Computed values

Calculations on BaLiAgGeSe₄ in I-4 with PBE (remark: doubtful: it includes the strain energy of another functional's geometry) yield a ΔE_mix vs. I222 BaAg₂GeSe₄ and I222 BaLi₂GeSe₄ of 5.121 meV/atom.